clean W(110) surface, reaction H2 → H* + H*, 1.13 nm² cell, gas at 10 Pa
functional: transition-state theory on optB88-vdW//r²SCAN+rVV10
remark: r2SCAN+rVV10 missed its lab check on barriers; assumes that the H is carried off; the adsorbed molecule has a nearly broken bond
log10 of the net rate per site in s⁻¹, ignoring competing reactions (150 °C): 5.2
log10 of the net rate per site in s⁻¹, ignoring competing reactions (250 °C): 5.2
log10 of the net rate per site in s⁻¹, ignoring competing reactions (350 °C): 5.1
log10 of the net rate per site in s⁻¹, ignoring competing reactions (450 °C): 5.0

Mg_Al substitution at the Σ3 (112)[1-10] STGB in CsCl-type NiAl, 2.49 solute atoms per nm²
functional: r²SCAN + Landauer transport
remark: this method missed its lab check on pure metals' clean boundaries; may not be converged
specific resistance added to the clean boundary's: 0.027 fΩ m²
specific resistance: 0.317 fΩ m²
mean electron reflection probability: 24.9 %
Landauer conductance per area: 0.7858 ×10¹⁵ S/m²

amorphous SiO2 with a surface OH density of 4.1 nm⁻², band of the C-C stretch of CH bonded to two C and Hf (the higher in wavenumber of 2 such; 2 modes per cell) at the reacting site before the step O-H* + O-Hf(C5H5)(NMe2)2* → (O)2Hf(C5H5)(NMe2)* + HNMe2 (earlier: HfCp(NMe2)3 binds at O-H and loses NMe2 as HNMe2), 1.5 nm² cell
functional: PBEsol
remark: one small patch, and a learned potential made the glass
mean length of the stretching bonds: 1.419 Å

Ga2O3 in the amorphous state, Ga atom (bonded to 5 O; 3.39 Å from the defect) at an O vacancy holding one H (charge +1; as H on metal; the missing O was bonded to 3 Ga; nearest metals Ga at 1.9 Å, Ga at 2.2 Å, Ga at 2.3 Å, Ga at 3.3 Å and Ga at 3.7 Å)
functional: r2SCAN
remark: such values missed their lab check; a learned potential made the glass
quadrupole coupling C_Q of ⁷¹Ga: -22.5 MHz
field-gradient asymmetry η: 0.27

CaF2 (Fm-3m), interstitial Ti
functional: HSE06
remark: a lower state may be missing; the guest may have taken a host atom's site; this method missed its lab check on levels
zero phonon line (electron capture at charge +3): 5.51 eV
relaxation energy (electron capture at charge +3): 2.67 eV
emission peak if radiative (electron capture at charge +3): 2.85 eV
emission width at 300 K (electron capture at charge +3): 0.95 eV

Sc substituting for one Si atom at a depth of 4.5 Å in Si-terminated CoSi2(111)
functional: rev-vdW-DF2
remark: this method missed its lab check on pure metals; the thin clean slab is slightly more stable with its upper planes slid
substitution energy (Sc taken from solid Sc, Si returned to solid Si): 0.29 eV
segregation energy (from the like site 6.1 Å deep, negative if this site is favored): 0.01 eV

Ru(0001) clean surface, reaction NMe2* + H* → HNMe2 (ligand's removal by adsorbed hydrogen; following HNMe2 → NMe2* + H*), 1.01 nm² cell
functional: r²SCAN+rVV10
remark: not checked against measurements
activation barrier: 1.50 eV
reverse barrier (from the adsorbed products): 1.21 eV
overall barrier (largest rise from any state to a later one, desorption included): 1.89 eV

an extra Sb atom in amorphous Al2O3, charge +1, mean over cells
functional: r²SCAN+rVV10 on r²SCAN geometries
remark: not checked against measurements; a learned potential made the glass; a lower path may be missing
barrier to migrate 10 Å from its lowest site: 4.65 eV